Calculated properties

Q: What does HSE06 give for O vacancy in the vicinity of the a-In<sub>2</sub>O<sub>3</sub>/a-HfO<sub>2</sub> interface (6.5 Å from interface 1 in a-In<sub>2</sub>O<sub>3</sub>, coordinated by 4 In) (remark: one site in one model; one charge is only metastable; the glass itself may hold the carrier; a lower structure may be missing; this method missed its lab check)?
A: The trap energy E<sub>T</sub> − E<sub>V</sub> for the +2/0 transition, with respect to the a-In<sub>2</sub>O<sub>3</sub> valence band is 2.49 eV, the E<sub>C</sub> − E<sub>t</sub> (+2/0, a-In<sub>2</sub>O<sub>3</sub>) is -0.46 eV, the trap energy E<sub>T</sub> − E<sub>V</sub> for the +2/0 transition, with respect to the a-HfO<sub>2</sub> valence band is 2.69 eV and the E<sub>C</sub> − E<sub>t</sub> (+2/0, a-HfO<sub>2</sub>) is 2.86 eV.